Simulation summary

Task: estimate the HSE06 result for the (10-10) surface of AgBr3 (space group No. 166) (12.1 Å film).
Answer: calculated minimum vertical band gap 1.033 eV

Task: estimate the r²SCAN result for MnTiSb (space group No. 62) (remark: doubtful).
Answer: density of electronic states g(E) within roughly 0.4 eV on either side of the Fermi level 0.473 states/eV per atom, near-EF spin polarization -47.52 % and maximum site-projected spin moment 3.526 μ_B

Q: What does PBEsol give for the (1 1 0) surface of SnVO4 (space group No. 109) (6.9 Å film) (remark: doubtful)?
A: The γ_surf is 0.77 J/m^2.

Task: estimate the HSE06 result for the (1 0 0) surface of ordered Cd0.5Hg0.5S (space group No. 115) (18.6 Å film).
Answer: electron affinity χ 4.76 eV